Simulation summary

With HSE06@PBE, we obtain for the Ge₃Se₂SnTe₂ (010) surface in No. 8 (10.3 Å thick layer) a computed bandgap of 0.87 eV.

With DFT (PBE), we obtain for the Au₂Ni₃ (101̄1) surface in No. 166 (9.4 Å thick layer) a computed bandgap of 0.00 eV.

With DFT (PBEsol), we obtain for N replacing O (NO) (site 4 of 4) in O₈Si₃Sn in No. 10 (with 12.5% nitrogen) a computed largest Eg near the Fermi energy of 1.790 eV and a computed occupied-unoccupied gap of 0.000 eV.

Calculations on Cd replacing Ga (CdGa) in FeSi-type GaPt (on 1 of 16 sublattice sites) with DFT (r2SCAN) (remark: doubtful: it includes the strain energy of another functional's geometry) yield a substitution energy of 1.02 eV.

With DFT (PBE), we obtain for the Heusler MnNi₂Sn (110) surface in No. 225 (4.3 Å thick layer) an average nearest-neighbour interatomic distance of 2.516 angstrom, a film thickness (nucleus to nucleus) of 2.667 angstrom and a min. internuclear distance of 2.473 angstrom.

Calculations on the CuOsZr₂ (110) surface in No. 123 (9.2 Å thick layer) with PET-OMAD-S (machine-learned potential) yield a γ_surf of 1.66 J/m².

With DFT-LDA, we obtain for Cu replacing Cd (CuCd) in CdCr₂S₄ in No. 141 (on 1 of 4 sublattice sites) an a-axis length of 7.012 angstrom, a cell parameter along the c axis of 9.932 angstrom, an average bond length at the dopant site (4 nearest neighbors) of 2.262 angstrom and a ΔV/V (per-atom volumes) of -3.305 %.

With DFT (PBEsol), we obtain for the BaO₃Te (001) surface in No. 11 (20.3 Å thick layer) a γ_surf of 0.19 J/m².

With hybrid DFT (HSE06), we obtain for a neutral missing P atom (VP) (site 1 of 5) in Al₂GaIn₂P₅ in No. 8 (30-atom supercell) a computed occupied-unoccupied gap of 0.000 eV.

With PBE0@PBE, we obtain for the AlAs (110) surface (6.1 Å thick layer) an E_vac − E_VBM of 6.13 eV. Experimentally, AlAs (F-43m) has an ionisation energy of 6 eV.

Calculations on the (001) surface of LiAlO2 in P41212 (9.4 Å film) with HSE06@PBE yield a computed Eg (direct) of 5.515 eV.

Calculations on Te substituting for I (site 1 of 2) in Sb2SSeI2 in P21/m (12.5% Te) with PBE+D3(BJ) yield a net spin magnetic moment per cell of 0.997 Bohr magnetons and a maximum local spin moment of 0.318 Bohr magnetons.

Calculations on the Au₂Sc (001) surface in No. 139 (13.2 Å thick layer) with WC (remark: doubtful: it includes the strain energy of another functional's geometry) yield a γ_surf of 2.01 J/m².

With DFT (PBEsol), we obtain for the AlCrMo (110) surface in No. 107 (6.5 Å thick layer) (remark: doubtful) a γ_surf of 2.41 J/m².

Calculations on the H-BLaO₃ (010) surface in No. 11 (5.1 Å thick layer) with DFT (PBE) yield an average nearest-neighbour interatomic distance of 1.564 angstrom, a film thickness (nucleus to nucleus) of 4.621 angstrom and a min. internuclear distance of 1.344 angstrom.

With DFT (PBEsol), we obtain for Cl replacing O (ClO) (4-fold site) in AgCu₇O₄ in No. 10 (on 1 of 8 sublattice sites) an average bond length at the dopant site (4 nearest neighbors) of 2.403 angstrom and a ΔV/V (per-atom volumes) of 2.469 %.

With PBE+D2, we obtain for a sheet of As2O3 in Fdd2 (3 layers) a cleavage energy of 0.22 J/m².

Calculations on the beta-Co (001) surface (20.8 Å thick layer) with MACE-MPA-0 (machine-learned potential) yield a γ_surf of 2.61 J/m². Experiment gives Co (Fm-3m) a mean surface energy of 1.95 J/m² (solid-vapour, near melting point).

With DFT (PBE), we obtain for Al₂TaTi in No. 47 a N(E) within ~0.4 eV of EF of 0.633 states/eV per atom.

Calculations on Ag₂K₄NbS₈V in No. 22 with SevenNet-l3i5 (machine-learned potential) yield a formation energy of -1.00 eV per atom.

With PET-OMAD-S (machine-learned potential), we obtain for a neutral missing Cu atom (VCu) (site 1 of 4) in Cu₇Ir in No. 123 (32-atom supercell, Cu-rich conditions) a defect formation enthalpy ΔHf of 1.43 eV.

Calculations on Al₄As₂GaP₃ in No. 44 with DFT (PBE) yield an a-axis length of 3.958 angstrom, a b-axis length of 19.78 angstrom, a cell parameter along the c axis of 5.595 angstrom, a density of 3.188 g/cm3, an average nearest-neighbour interatomic distance of 2.403 angstrom and a min. internuclear distance of 2.386 angstrom.

With hybrid DFT (HSE06), we obtain for an isolated sheet of BiSbSeTe₂ in No. 10 (2 layers thick) a computed bandgap of 0.83 eV.

Calculations on the AgAs₄Co (010) surface in No. 14 (9.0 Å thick layer) with DFT (PBEsol) (remark: doubtful: it includes the strain energy of another functional's geometry) yield a γ_surf of 0.64 J/m².